Crystal  System  Theory  Remark  Insertion energy relative to bulk Ge [eV]  Solution energy relative to a free germanium atom [eV]
an extra Ge atom in amorphous Si4O5N2  charge 0, mean over cells' lowest sites  PBEsol on r2SCAN geometries  not checked against measurements; a learned potential made the glass  1.33  -2.82